Computed values

According to PBEsol ΔSCF on r2SCAN+rVV10 geometries, an O atom (in C4H12HfO4; bonded to C and Hf, and to Si of the surface) of reacted Hf(OMe)4 (inserted into a surface Ge-Si bond) on (100)-oriented Si0.5Ge0.5 in the 2×1 dimer reconstruction with one chemisorbed H at every dimer atom (adsorbed at a surface density of 0.82 × 10¹⁴ per cm²) (remark: not checked against measurements; one random arrangement of the alloy; other products may be lower) has a core-level O 1s binding-energy shift (relative to O bonded to C and Hf in gaseous Hf(OMe)4) of 0.67 eV.
At the DFT-LDA level, vacancy-compensated Gd-doped Pca2₁ ZrO2, Gd on 6.25% of cation sites and vacancies on 1.56% of O sites (+3% biaxially strained (001) film, disorder represented by a single Zr30Gd2O63 SQS, concerted polarization flip via Pbcm as the oxygens pass between cations from one side of their plane to the other) (remark: not checked against measurements) shows a switching barrier of 137.6 meV per formula unit, an energy of the reversed state relative to the start, with the dopants left in place of 12.0 meV per formula unit and a spontaneous polarization (half the charge switched along c) of 68.9 μC/cm².
According to HSE06-D3(BJ)//r2SCAN+rVV10, the reaction O-H* + Hf(NMe2)4 → O-Hf(NMe2)3* + HNMe2 (Hf(NMe2)4 = tetrakis(dimethylamido)hafnium) at a full inhibitor layer of (diethylamino)trimethylsilane (bound by SiMe3(NEt2) + H* → SiC3H9* + C4H11N; 2.5 per nm²) on non-crystalline HfO2 with 6.7 surface OH groups per square nanometer (1.19 nm² surface unit cell) (remark: not checked against measurements; one patch of a glass that a learned potential made; the top may be a constrained point on the way into the layer) has a transition-state energy (relative to the separated reactants) of 0.68 eV, an activation barrier (from the adsorbed state) of 1.68 eV and a shift of the transition-state energy by the inhibitor (inhibited less uninhibited surface, each at its best site) of 2.73 eV.
According to r2SCAN on r2SCAN+rVV10 geometries, a surface W atom (bonded to 10 W, and to 2 F of the adsorbate; 0.1 Å above the adsorbate-free surface's top heavy atom) beside reacted NF3 (split into N (on W) and 3 × F (on W)) on clean W(110) surface (adsorbed at a surface density of 0.88 × 10¹⁴ per cm²) (remark: other products may be lower) has a Bader charge of W (ground state) of 0.44 e and a Bader charge of W (with the core hole, counting its charge) of -0.07 e.
According to r2SCAN+rVV10 on rev-vdW-DF2 geometries, an ordered monolayer of the thiol C8H18S (R-SH → RS* + H*, R = octyl, H* on a surface anion) on pristine AlN(10-10) (4.32 molecules/nm², 2 per cell) (remark: not checked against measurements) has a reaction energy per molecule (from the uncoated surface and the gas, negative if favourable) of -3.68 eV.
At the RPBE//rev-vdW-DF2 level, the reaction Co(tmeda)Cl2(g) + 3 Si2Cl6(g) → CoSi(s) + tmeda(g) + 5 SiCl4(g) (tmeda: tetramethylethylenediamine) (remark: this method missed its lab check, putting depositions too far uphill) shows an electronic reaction energy of -2.33 eV, a reaction free energy with each gas at 1 bar (200 °C) of -3.48 eV, a reaction free energy with each gas at 1 bar (300 °C) of -3.68 eV and a reaction free energy with each gas at 1 bar (400 °C) of -3.87 eV.
At the r2SCAN+rVV10 level, monolayer H-terminated Si(111) (one H per top Si atom) after uptake of a further 3.5 H atoms per nm² (surface unit cell of 1.15 nm²) (remark: a rebuilt layer, which a real surface needn't reach) shows a mean Bader charge (added H bonded to 1 Si) of -0.68 e and a mean H-Si bond length (added H bonded to 1 Si) of 1.490 Å.
According to GGA-PBEsol, the Σ41 (443)[1-10] symmetric tilt grain boundary in CsCl-type NiAl (remark: not checked against measurements) has a grain boundary energy of 0.884 J/m².
At the ωB97X-D3(BJ) level, the TS of the oxidative addition Ru(CO)4(g) + H2O(g) → RuH(OH)(CO)4(g) (on the S = 0 spin surface) shows a magnitude of the imaginary frequency of 1389 cm-1 and a total Hirshfeld charge on the first reactant's atoms of 0.19 e.
At the rev-vdW-DF2//r2SCAN+rVV10 level, the reaction SiH2Cl* → SiH2* + Cl* (further dissociation; following SiH2Cl2 → SiH2Cl* + Cl*; the grafted Si is bonded to three Rh of the surface) on Rh(111) clean surface (surface cell area 0.99 nm²) (remark: not checked against measurements; its electronic state is in doubt; r2SCAN+rVV10's magnetism here may be an artefact) shows a reaction energy of -0.52 eV.
At the r2SCAN+rVV10 level, the reaction MoF6 → MoF6* (between the inhibitors) at a full inhibitor layer of butanal (bound by butanal → C4H7O* + ½ H2; 5.6 per nm²), less one molecule per cell, on clean TiN(100) surface (1.78 nm² surface unit cell) (remark: not checked against measurements; a lower path may exist; the top may be a constrained point on the way into the layer) shows a transition-state energy (relative to the separated reactants) of -1.36 eV and an activation barrier (from the adsorbed state) of 2.81 eV.
According to HSE06 on r2SCAN geometries, an In atom (bonded to 6 O at 2.10 to 2.29 Å) in a-InGaZnO4 (cooling rate 3 K/ps) (pristine, quenched model 8) (remark: such values missed their lab check, which had only other elements; a learned potential made the glass) has a quadrupole coupling C_Q of ¹¹⁵In of -277 MHz.
At the r2SCAN+rVV10 level, a rearranged configuration of F-bearing a-Al2O3 after F-for-O substitution (0.9 O nm⁻², 2 F per O) (surface unit cell of 1.11 nm²) (remark: one patch of a glass that a learned potential made) shows a highest occupied level of the slab's upper half (relative to vacuum) of -8.79 eV and a lowest unoccupied level of the slab's upper half (relative to vacuum) of -3.20 eV.
At the rev-vdW-DF2//r2SCAN+rVV10 level, the etch step (*O)SiF3 + H2O(g) → *OH + SiF3(OH)(g) (H2O breaking the last Si-O back bond; once the site has reacted with 2 HF) on hydroxylated α-cristobalite SiO2(101) with 4.9 single silanols per nm² (surface unit cell of 1.63 nm²) (remark: not checked against measurements) shows an adsorption energy before reaction (negative if bound) of -0.64 eV, a reaction energy (from the separated reactants to the separated products) of 0.12 eV, a reaction energy (from the separated reactants to the adsorbed products, before desorption) of -0.32 eV and a desorption energy of the gaseous product of 0.43 eV.
At the GGA-PBEsol level, Sc-substituted wurtzite AlN (20.8% cation-site substitution) (stress-free, Al38Sc10N48 SQS supercell, one configuration) shows a lattice constant a of 3.205 Å and a lattice constant c of 5.002 Å.
According to r2SCAN ΔSCF on r2SCAN+rVV10 geometries, a C atom (bonded to 2 H, O and C) of intact adsorbed EtOH on clean Ru(0001) surface (adsorbed at a surface density of 0.99 × 10¹⁴ per cm²) has a core-level C 1s binding energy (from the Fermi level, calibrated to one measured line) of 286.34 eV.
According to harmonic transition-state theory on optB88-vdW//rev-vdW-DF2, the reaction Mo((CH3)3CN)2Cl2* + BH2* → Mo((CH3)3CN)2Cl* + BH2Cl* on Mo(110) (remark: the same calculation in rev-vdW-DF2 missed its lab check on barriers) has a log10 of the forward rate constant in s⁻¹ (200 °C, per site at unit coverages) of 1.7, a log10 of the forward rate constant in s⁻¹ (300 °C, per site at unit coverages) of 3.5, a log10 of the forward rate constant in s⁻¹ (400 °C, per site at unit coverages) of 4.8 and a log10 of the backward rate constant in s⁻¹ (300 °C, per site at unit coverages) of 11.2.
According to HSE, a missing oxygen atom in sinoite (Si2N2O) (charge +1, spin 1/2, about Cs symmetry, nucleus: O with 2 Si at 1.62 to 1.63 Å, 3.68 Å from the atom with the most spin, mean of 2 alike) (remark: this charge is never the stable one) has an isotropic ¹⁷O hyperfine coupling a of -3.03 MHz, an axial ¹⁷O hyperfine coupling b (A∥ = a + 2b) of -0.40 MHz, a quadrupole coupling eQVzz/h of ¹⁷O of -5.40 MHz, a field-gradient asymmetry η of 0.07, a net spin on the atom (in its Voronoi cell) of 0.002 electrons and a net p spin on the atom (in its PAW sphere) of 0.002 electrons.
At the HSE06+rVV10 on r2SCAN+rVV10 geometries level, lone Sn atom on a substrate-free pristine 1H-MoS2 single layer (remark: the same calculation in r2SCAN+rVV10 missed its lab check) shows a binding energy (at its deepest site, against the free atom, positive if bound) of 1.15 eV and an energy relative to the free atom (at the transition state for passing through) of 4.49 eV.
At the dielectric-dependent range-separated hybrid r2SCAN level, Sn_Mo defect in a free-standing 2H-MoTe2 monolayer (remark: such values missed their lab check) shows a transition level above valence band (+1/0) of 0.49 eV, a transition level below conduction band (+1/0) of 1.41 eV, a transition level relative to the vacuum level (+1/0) of -4.91 eV, a transition level above valence band (0/-1) of 1.01 eV, a transition level below conduction band (0/-1) of 0.89 eV and a transition level relative to the vacuum level (0/-1) of -4.39 eV.
According to HSE06 ΔSCF on r2SCAN+rVV10 geometries, a surface N atom (bonded to 2 H and Si, and to Si of the adsorbate; 0.8 Å below the adsorbate-free surface's top heavy atom) beside intact adsorbed SiHCl3 on a-Si3N4 with 4.3 NH2 sites and 4.3 NH sites per nm² of surface (adsorbed at a surface density of 0.86 × 10¹⁴ per cm²) (remark: its lab check passed, but had no case like this; one small patch, and a learned potential made the glass; the surface is metastable, as it has a lower form) has a core-level N 1s binding energy (from the vacuum level of the adsorbate-free surface, calibrated to one measured line) of 403.54 eV and a core-level N 1s binding-energy shift (relative to the substrate's own line) of 2.47 eV.
At the ωB97X-D3(BJ) level, gaseous SiH2MeCl⁺ (doublet, cation of: chloro(methyl)silane) shows a H-Si-H angle of 121 degrees.
At the HSE level, Ni2LuGe2 (space group I4/mmm) (geometry optimized at the r²SCAN level) shows a ballistic conductance per area (across the (001) plane) of 0.819 ×10¹⁵ S/m², a ballistic conductance per area (across the (100) plane) of 0.647 ×10¹⁵ S/m², a ballistic conductance per area (across the (110) plane) of 0.624 ×10¹⁵ S/m², a ballistic conductance per area (across the (101) plane) of 0.691 ×10¹⁵ S/m² and a ballistic conductance per area (across the (111) plane) of 0.647 ×10¹⁵ S/m².
At the RPBE//r2SCAN+rVV10 level, the ligand transfer F* + AlH(CH3)2 → H* + AlF(CH3)2, which hands H to a top Zr atom (originally bonded to 6 F) on (100) face of β-ZrF4 (surface unit cell of 1.54 nm²) (remark: r2SCAN+rVV10 missed its lab check on barriers; a higher saddle may lie on the way; a lower path may exist) shows an activation barrier (from the adsorbed state) of 0.56 eV, a transition-state energy (relative to the separated reactants) of -0.03 eV, a reverse barrier (from the adsorbed products) of 0.27 eV and an overall barrier (largest rise from any state to a later one, desorption included) of 1.18 eV.